Simulation summary

At the r2SCAN meta-GGA level, ferroelectric NaNO$_{2}$ (110) (9.1 Å film) shows a γ$_{surf}$ of 0.2 J m-2. According to rev-vdW-DF2, a sheet of Hf$_{2}$S$_{3}$Se has an EA of 5.2 eV. In experiments on TiMgO3 (R-3), the band gap is 3.7 eV (298 K). According to HSE06 hybrid DFT, ilmenite-type TiMgO$_{3}$ has a calculated maximum bandgap in the neighbourhood of the Fermi energy of 5.240 eV and a calculated highest occupied to lowest unoccupied eigenvalue gap of 5.240 eV. According to DFT (PBE), $\mathrm{O_{i}}^{0}$ in O'3-NiNaO$_{2}$ (36-atom cell) has a max. displacement of host atoms of 0.390 Å. At the DFT (PBEsol) level, AlGa$_{2}$InSc$_{4}$N$_{8}$ (Cm) shows a density ρ of 5.611 g/cm³, an average nearest-neighbor distance ⟨d$_{NN}$⟩ of 2.145 Å, an a of 20.19 Å, a b-axis length of 3.113 Å, a unit cell dimension c of 5.417 Å and a conventional unit cell angle β of 95.07 degrees. At the DFT (PBE) level, TeMoO$_{6}$ (P4mm) (remark: doubtful: it includes the strain energy of another functional's geometry) shows a formation energy of -1.0 eV/atom. At the PBE+D3 level, PbK$_{2}$PCl (Cmmm) (remark: doubtful: the k-mesh, or the interpolation on it, may be too coarse) shows a cell volume per atom of 34 Å3/atom. At the DFT (PBEsol) level, $\mathrm{V_{K}}^{0}$ in K$_{2}$GeF$_{6}$ (P$\bar{3}$) (27-atom cell, from the pure elements) shows a defect formation enthalpy ΔH$_{f}$ of 7.1 eV. According to DFT (PBEsol), $\mathrm{V_{O}}^{0}$ (3-fold site) in PbCs$_{2}$O$_{3}$ (Cmcm) (36-atom cell) has an average outward relaxation of the first-neighbor shell around the defect of -0.223 Å and a max. displacement of host atoms of 0.447 Å. At the r2SCAN meta-GGA level, the (11-20) surface of HfTaN2 (P-6m2) (4.5 Å film) shows a DOS within ~0.2 eV of E$_{F}$ of 0.645 states/eV per atom. When ZrO2 (phase not stated) is measured, the electron affinity is 2.5 eV. At the DFT (PBEsol) level, the (001) surface of cotunnite-type ZrO2 (Pnma) (9.7 Å film) shows an EA of 4.0 eV. At the HSE06 hybrid DFT level, $\mathrm{Tl_{Pb}}$ in a sheet of PbI$_{2}$ (1 in 12) shows an ionization potential (IP) of 6.3 eV. At the PBEsol+D3 level, a sheet of alpha-MgCl$_{2}$ (R$\bar{3}$m) (1 layer) shows a reciprocal of the direction-averaged inverse hole effective mass of 1.185 m_e. At the DFT (PBE) level, NbIn3N4 (Pm-3m) shows a DOS within ~0.4 eV of E$_{F}$ of 0.386 states/eV per atom. At the r2SCAN meta-GGA level, NiAs-type CrSb (10$\bar{1}$0) (3.5 Å film) shows a DOS within ~0.2 eV of E$_{F}$ of 1.038 states/eV per atom and a largest on-site spin moment of 3.596 μ_B. According to PBE+D3, a sheet of GaS (R$\bar{3}$m) (2 layers) has an EA of 3.5 eV. At the DFT (PBEsol) level, NiCo$_{2}$ (P$\bar{3}$m1) shows a net magnetic moment μ of 1.3 μB/atom. According to HSE06@PBE, AlGa$_{2}$P$_{2}$As (Imm2) has a calculated maximum bandgap in the neighbourhood of the Fermi energy of 2.145 eV and a calculated highest occupied to lowest unoccupied eigenvalue gap of 2.145 eV. According to r2SCAN+SOC, Hg$_{2}$K (Imma) has a DOS within ~0.2 eV of E$_{F}$ of 0.536 states/eV per atom. At the DFT (PBEsol) level, $\mathrm{Zn_{Al}}$ in B3 AlP (1 in 16) (remark: doubtful) shows a substitutional energy of 1.5 eV. According to DFT (PBEsol), $\mathrm{V_{Ti}}^{0}$ in Co$_{4}$NbTi (F$\bar{4}$3m) (24-atom cell) has an average outward relaxation of the first-neighbor shell around the defect of -0.042 Å and a max. displacement of host atoms of 0.251 Å. At the PBE+D3 level, $\mathrm{V_{Se}}^{0}$ (next to 4 Cd) in Zn$_{2}$Cd$_{2}$S$_{3}$Se (P3m1) (48-atom cell, from the pure elements) (remark: doubtful: it includes the strain energy of another functional's geometry) shows a defect formation enthalpy ΔH$_{f}$ of 1.4 eV. According to DFT (PBE), BiLi$_{5}$ (10$\bar{1}$0) (R32) (9.1 Å film) has a work function φ of 2.9 eV. In experiments on GaAs (F-43m), the surface energy is 0.73 J/m² (single crystal, (110) face, indentation bend fracture). At the DFT (PBEsol) level, wurtzite GaAs (11$\bar{2}$0) (6.0 Å film) shows a γ$_{surf}$ of 0.6 J m-2.